compound, symmetry, case, experiment, functional, conduction band minimum below the vacuum level [eV]
mullite-type YMn2O5(010) surface, -, "outermost layer 2 O, subsurface Y, from the bulk band edges", -, r2SCAN+U, 3.13
51R-SiC(01-12) surface, -, "outermost layer a half-occupied layer of Si2C2, subsurface Si2C2 and Si3C3, from the bulk band edges", "SiC (6H, P63mc): electron affinity 3.45 eV", DFT-r2SCAN, 3.40
Sr5CaO6(131) surface, C2/m, "outermost layer Sr5CaO6, subsurface Sr5CaO6, from the bulk band edges", -, DFT-r2SCAN, 0.19
graţianite (Bi2MnS4), -, "(31-2) facet, outermost layer S, subsurface Bi, S and BiS2, from the bulk band edges", -, DFT-HSE06, 3.34
Ag2CdSnSeS3(11-2) surface, Cm, "outermost layer Se, subsurface Sn, from the bulk band edges", -, DFT-HSE06, 4.85
Sr2Ni(PO4)2(100) surface, P21/c, "outermost layer a half-occupied layer of Sr2O2, subsurface PO, from the bulk band edges", -, DFT-HSE06, 0.59
Ca5CoO6, C2/m, "(131) surface, ending in Ca5CoO6 over Ca5CoO6, from the bulk band edges", -, r2SCAN+U, 0.96
CuInGeSe4, I-4, "(001) surface, ending in Ge over 2 Se, from the bulk band edges", -, DFT-HSE06, 3.97
CoCl2·H2O(110) surface, Pna21, "outermost layer H, subsurface H and O, from the bulk band edges", -, DFT-HSE06, 2.83
α-NaFeO2(10-14) surface, R-3m, "outermost layer O, subsurface NaFe, from the bulk band edges", -, r2SCAN+U, 2.87
orthorhombic-I ZrO2(010) surface, -, "outermost layer O, subsurface Zr, O and O, from the bulk band edges", ZrO2 (phase not stated): electron affinity 2.4 eV, DFT-r2SCAN, 3.42
tetragonal WO3, P4/ncc, "(001) surface, ending in half a plane of O over W, 4 O, W and 2 O, from the bulk band edges", WO3 (P21/c): electron affinity 6.4 eV, DFT-HSE06, 6.68
InGeTe3(0001) surface, R-3, "outermost layer 3 Te, subsurface Ge, from the bulk band edges", -, DFT-HSE06, 4.49
Ge3N4(100) surface, I-43d, "outermost layer a half-occupied layer of N, subsurface 2 Ge, from the bulk band edges", -, DFT-HSE06, 3.65
UOF4, R3m, "(10-10) surface, ending in O over half a plane of F and U, from the bulk band edges", -, DFT-HSE06, 5.77
Ag2SnGeS4(120) surface, Pmn21, "outermost layer Sn, subsurface AgS2 and S, from the bulk band edges", -, DFT-HSE06, 3.55
V2MoO8(201) surface, C2/m, "outermost layer a half-occupied layer of MoO, subsurface O, from the bulk band edges", -, DFT-r2SCAN, 6.84
CaSi2B2O8, P-1, "(001) surface, ending in O over O and O, from the bulk band edges", -, DFT-HSE06, 0.59
Ba3Ti2O7(010) surface, Fmm2, "outermost layer BaO, subsurface TiO2, from the bulk band edges", -, DFT-HSE06, 0.14
KClO3(100) surface, Pnma, "outermost layer 2 O, subsurface K, from the bulk band edges", -, DFT-HSE06, 0.28
hexagonal K2MnF6(11-20) surface, -, "outermost layer 2 F, subsurface K2MnF2, from the bulk band edges", -, r2SCAN+U, 4.95
MgSe2, Pnnm, "(001) surface, ending in MgSe2 over MgSe2, from the bulk band edges", -, DFT-HSE06, 3.83
Ba3Sc(CO3)F7, Cmcm, "(010) surface, ending in half a plane of F over C, from the bulk band edges", -, DFT-HSE06, 1.76
Na2Cr2O7, P-1, "(011) surface, ending in O over O and 2 O, from the bulk band edges", -, DFT-HSE06, 4.74
CsB3O5(001) surface, P212121, "outermost layer a half-occupied layer of O, subsurface B, a half-occupied layer of O, O, Cs, B, B, O, O, O, O, B, B, Cs, O, 2 O, B, B, 2 O and O, from the bulk band edges", -, DFT-r2SCAN, 1.61
Ga2SbAs(101) surface, I-42d, "outermost layer a half-occupied layer of Sb, subsurface Ga, from the bulk band edges", -, r2SCAN+rVV10, 3.86
Ca2Ru3O8, C2/m, "(100) surface, ending in Ca over 2 O, from the bulk band edges", -, DFT-r2SCAN, 2.51
Ba2TaO5, Pnma, "(101) surface, ending in 2 O over Ba, from the bulk band edges", -, DFT-r2SCAN, 4.37
SrCaSn(100) surface, Pnma, "outermost layer Sr, subsurface Ca, from the bulk band edges", -, DFT-HSE06, 1.70
SrCd2Sb2(10-12) surface, P-3m1, "outermost layer Sb, subsurface Cd, from the bulk band edges", -, r2SCAN+rVV10, 3.97
Hf2Ru3Sb2(01-12) surface, R3m, "outermost layer a half-occupied layer of Ru, subsurface 2 Sb, from the bulk band edges", -, DFT-r2SCAN, 3.69
LaMnTeO6(001) surface, C2/c, "outermost layer a half-occupied layer of La, subsurface O, from the bulk band edges", -, r2SCAN+U, 1.92